formula & symmetry & functional & result \\
\hline
AgH2As3O9 & P-1 & r2SCAN meta-GGA & elastic tensor component C44 9.8 GPa; elastic tensor component C55 27.7 GPa; elastic tensor component C66 26.2 GPa; elastic tensor component C14 -1.3 GPa; elastic tensor component C15 -12.3 GPa; elastic tensor component C16 11.5 GPa \\
HfTiRh2 intermetallic & P4/mmm & r2SCAN meta-GGA & elastic tensor component C11 301 GPa; elastic tensor component C12 126 GPa; elastic tensor component C13 159 GPa; elastic tensor component C33 299 GPa; elastic tensor component C44 40.0 GPa; elastic tensor component C66 45.4 GPa \\